Computed values

| crystal | symmetry | measured | functional | result |
|---|---|---|---|---|
| Ba2InCoO5 | Imma, No. 74 | - | PBE+U | lattice constant a 6.000 Å; length of lattice vector b 15.76 Å; c 6.121 Å |
| ordered NbS1.5Te0.5 | P3m1, No. 156 | - | PBE+D3(BJ) | lattice constant a 3.378 Å; c 12.26 Å; theoretical density 5.615 g cm⁻³; average nearest-neighbor distance ⟨dNN⟩ 2.517 Å |
| cadmium gallium sulfide (CdGa2S4) | Fd-3m, No. 227 | CdGa2S4 (defect chalcopyrite, I-4): density = 4.03 g/cm³ | r2SCAN | lattice constant a 10.42 Å; theoretical density 4.462 g cm⁻³; average nearest-neighbor distance ⟨dNN⟩ 2.476 Å; min. S–1NN distance 2.473 Å; longest S–neighbour distance in the first coordination sphere 2.500 Å |
| Pd2SiO4 | Fd-3m, No. 227 | - | PBEsol | lattice constant a 8.473 Å; theoretical density 6.659 g cm⁻³; average nearest-neighbor distance ⟨dNN⟩ 1.821 Å |